DFT results

compound	symmetry	case	method	result
aluminum nitride	-	calcium-titanium pair (Ca<sub>Al</sub>–Ti<sub>Al</sub>), charge -1, spin 1/2, about Cs symmetry, nucleus: Al with 4 N at 1.86 to 1.90 Å, 3.15 Å from the atom with the most spin, mean of 2 alike	DD-PBE0 on HSE06 geometries	quadrupole coupling constant C<sub>Q</sub>(²⁷Al) 2.33 MHz; net unpaired spin inside the atomic Voronoi polyhedron 0.005 electrons
alpha-Al2O3	R-3c	Cr on Al's site, charge -1, spin 2, about C1 symmetry, nucleus: Al with 6 O at 1.86 to 1.99 Å, 3.46 Å from the atom with the most spin	DFT-HSE06	quadrupole coupling constant C<sub>Q</sub>(²⁷Al) -4.17 MHz; nuclear quadrupole coupling asymmetry η 0.44; net unpaired spin inside the atomic Voronoi polyhedron 0.003 electrons; s-projected spin magnetization within the atom's PAW sphere 0.001 electrons; site-projected net spin of p character (PAW sphere) 0.001 electrons; d contribution to the site's PAW-sphere spin magnetisation 0.001 electrons